Compound  Symmetry  Method  Result
FeGaF6  #225  r²SCAN  calculated energy band gap 2.71 eV
RbKPtC2  #62  r2SCAN+rVV10  calculated density 4.65 g/cm³; decomposition energy ΔEd (compound minus competing phases) 37 meV per atom; crystal binding energy relative to isolated atoms 4.76 eV per atom